Compound  Symmetry  Theory  Result
orthorhombic NdC₆N₉  Cmcm  r²SCAN  mean Bader charge on neodymium atoms 2.34 e; mean Bader charge on carbon atoms 1.79 e; mean Bader charge on nitrogen atoms -1.45 e
K<sub>3</sub>Ce<sub>3</sub>PuO<sub>8</sub>  R-3m  r2SCAN+U  closest Pu–O contact distance 2.26 Å; closest Ce–O contact distance 2.41 Å; closest K–O contact distance 2.86 Å
YBiO<sub>4</sub>  P2<sub>1</sub>/c  r2SCAN+SOC  valence-band spin splitting Δ<sub>v</sub> 0.00 meV; spin-splitting parameter α of the valence band 0.00 eV Å; spin splitting of the conduction band 0.00 meV; conduction band spin splitting parameter α<sub>c</sub> 0.00 eV Å
VPO<sub>4</sub>·2H<sub>2</sub>O  P2<sub>1</sub>/c  r2SCAN+U  2p orbital population per O atom (occupied states) 5.0; barycentre of the filled part of the O 2p band referenced to the valence band edge E<sub>v</sub> -4.80 eV